Simulation summary

* MoP (P-6m2), vacancy-mediated migration of Mn, substitutional on the Mo site, paired with V_Mo: RPBE on r²SCAN geometries Mn magnetic moment in the lowest-energy configuration 2.42 Bohr magnetons
* Ta4N5 (I4/m), interstitial Mn: RPBE on r²SCAN geometries local magnetic moment on Mn 3.68 Bohr magnetons
* W (Im-3m), Mn solute atom at the (110) surface, unreconstructed vicinal (5 4 -1) surface, steps along [1-11], terrace width 11.6 Å, one Mn per 8.2 Å of step length, Mn substituting for a step-edge W atom: r²SCAN+rVV10 on rescaled PBEsol geometries (remark: relaxed with another moment than this method's) local magnetic moment on Mn 3.3 Bohr magnetons